Calculated properties

Ir (fcc) sigma-9 (114)[1-10] symmetric tilt boundary containing W, one solute atom per 1.25 nm²; DFT (r2SCAN) (remark: this method missed its lab check); segregation energy at the most stable site, relative to a substitutional site in bulk Ir (negative = favorable segregation) -0.36 eV
Si-segregated Ir(111)/TiN(001) coincidence interface, one solute atom per 1.02 nm², matched at 16:11 surface cells, rotated by 4.3°, TiN strained by 3.6% and 0.3%; DFT (r2SCAN) (remark: not checked against measurements; an idealized interface, with no sites tried inside the TiN); segregation energy at the most stable site, relative to a substitutional site in bulk Ir (negative = favorable segregation) -0.53 eV